Computed values

## Y₂PBi [P4/nmm, tetragonal]
DFT-r2SCAN results
lowest zone-center optical phonon frequency (negative if imaginary): -34.44 1/cm

## VRu₂Ga [Fm-3m, cubic]
DFT-r2SCAN results
density of states within about 0.2 eV of the Fermi energy: 0.139 states/eV per atom

## SrHgF₄ [P4/mmm, tetragonal]
SevenNet-0 (machine-learned potential) results
ΔHf: -2.64 eV/atom

## ordered Hg₀.₇₅Zn₀.₂₅Se₀.₅Te₀.₅ [Amm2, orthorhombic]
PET-MAD-S 1.6+D3(BJ) (machine-learned potential) results
ΔHf: -0.31 eV/atom

## HfCoGe₂ [P4/nmm, tetragonal]
PBEsol+DMFT results
largest lasting magnetic moment of any d shell in the paramagnetic regime: 0.205 μ_B
largest equal-time local magnetic moment of any d shell: 1.408 μ_B
quasiparticle mass renormalization: 1.246

## ordered Hg₀.₇₅Zn₀.₂₅Se₀.₇₅Te₀.₂₅ [R3m, rhombohedral]
Stillinger-Weber (force field) results
elastic constant C44: 18.79 GPa
largest normal-mode wavenumber at the simulation cell's Brillouin-zone center: 287.6 1/cm
isotropic Poisson ratio (VRH): 0.333
longitudinal wave speed cL in a polycrystal: 3.257 km/s
polycrystalline transverse sound velocity: 1.631 km/s
θD from the mean sound velocity: 179.2 K

## YBiO₂Se [Cmcm, orthorhombic]
mBEEF results
calculated band gap: 1.90 eV

## ordered Ba₀.₅Sr₀.₅Au [P4/mmm, tetragonal]
DFT-HSE06 results
ΔHf: -0.66 eV/atom

## Zr2AgZn6 [P6/mmm]
PET-OMAD-S (machine-learned potential) results
elastic constant C44: 40.89 GPa
isotropic Poisson ratio (VRH): 0.321
longitudinal wave speed cL in a polycrystal: 4.314 km/s
polycrystalline transverse sound velocity: 2.213 km/s
θD from the mean sound velocity: 293.0 K

## FrK₃Cl₄ [Cmmm, orthorhombic]
HISS+SOC results
remark: without LO-TO splitting
top zone-centre optical mode: 162 1/cm

## RuPb₂ [I4/mcm, tetragonal], at 6 GPa
DFT-r2SCAN results
lattice constant a: 6.533 Å
c-axis length: 5.822 Å
calculated density: 13.78 g/cm³
mean nearest-neighbor separation: 2.841 Å
min. Ru–1NN distance: 2.841 Å
maximum distance from Ru to its first-shell neighbors: 2.911 Å

## Zr4PdZn [P4/mmm]
PET-OMat-S (machine-learned potential) results
lowest zone-center optical phonon frequency (negative if imaginary): 76.48 1/cm

## La6Sb2AsTe3 [C2/m]
DFT-r2SCAN results
calculated density: 6.292 g/cm³
mean nearest-neighbor separation: 3.183 Å
lattice constant a: 14.44 Å
b lattice parameter: 6.468 Å
c-axis length: 9.136 Å
angle β between the conventional lattice vectors a and c: 108.4 °

## CeSH [P63/mmc]
DFT-PBEsol results
ΔHf: -1.51 eV/atom

## ordered In₀.₂₅Al₀.₇₅P₀.₇₅Sb₀.₂₅ [Pmm2, orthorhombic], (001) in-plane biaxial strain of -3%
BLYP results
calculated minimum vertical band gap: 1.134 eV

## diamond cubic Sn, -1% uniaxial deformation along [110]
WC results
density of states within about 0.2 eV of the Fermi energy: 0.081 states/eV per atom